Calculated properties

amorphous Ga-Zn mixed oxide with a molar Ga-to-Zn ratio of 5:1, Ga atom (bonded to 5 O; 3.70 Å from the defect) at an O vacancy holding two H (charge 0; as two H on metals; the missing O was bonded to 3 Ga; nearest metals Ga at 1.7 Å, Ga at 1.9 Å, Ga at 2.1 Å, Zn at 2.9 Å and Ga at 3.0 Å) | DFT-r2SCAN (remark: not checked against measurements; a learned potential made the glass; with the core hole its sign may differ) | initial-state Ga 1s core-level shift (CLS) from the mean Ga binding energy in the defect-free film: -0.33 eV | initial-state Ga 1s core-level shift (CLS) from the same atom's binding energy in the pristine structure: 0.03 eV